Simulation summary

## Lu2Ge2O7 (P-1), vacant Lu site, atomic position 2i: 0.23, 0.45, 0.24
HSE results
remark: further charges may be stable
(3+/2+) thermodynamic transition level above the valence band edge: 0.34 eV
(3+/2+) thermodynamic transition level below the conduction band edge: 4.96 eV
(2+/1+) thermodynamic transition level above the valence band edge: 0.84 eV
(2+/1+) thermodynamic transition level below the conduction band edge: 4.46 eV
(1+/0) thermodynamic transition level above the valence band edge: 1.25 eV
(1+/0) thermodynamic transition level below the conduction band edge: 4.06 eV

## Co3Cr4(PO4)6 (P-1), (001) slab, outermost layer O, subsurface Cr, O and P, from the bulk band edges
r2SCAN+U results
conduction band minimum below the vacuum level: 4.0 eV

## Sr5SeS4 (C2/m), Li-on-Sr substitution, Wyckoff position 4i (0.4, 0, 0.6), at the chemical potential limit that most favours the defect
r2SCAN+rVV10 with HSE06 band edges results
ΔHf (EF = E_VBM + Eg/2): 0.53 eV

## Cu3Ta7O19 (P63/m), Cu–Ta antisite pair, charge: 0
r²SCAN results
remark: ends as another defect, in which an exchanged atom lies far from the site that it was given
formation energy of a close antisite pair: 1.88 eV

## scheelite-type CaMoO4, migration of the Ca interstitial, ion charge: 2, path: the easiest
r2SCAN on a learned potential's paths results
migration barrier: 0.57 eV

## Sr2Ag2Sn (C2/c), (001) slab, outermost layer a half layer of Sn, subsurface Sr
r²SCAN results
change in distance of the outermost Sn atoms from the slab midplane on relaxation: -0.32 Å

## PbUO2(SeO3)2 (Pmc21), vacant O site, 4c position, (x, y, z) = (0.35, 0.35, 0.61), growth chemical potentials minimizing the defect's E_form
r2SCAN with HSE06 band edges results
remark: further charges may be stable
ΔHf (EF = E_VBM + Eg/2): 0.93 eV

## Zn3In2Se6 (R3), F on Se's site, site 9b at 0.04 0.37 0.46
r2SCAN+rVV10 with HSE06 band edges results
(1+/1−) thermodynamic transition level above the valence band edge: 1.17 eV
(1+/1−) thermodynamic transition level below the conduction band edge: 0.72 eV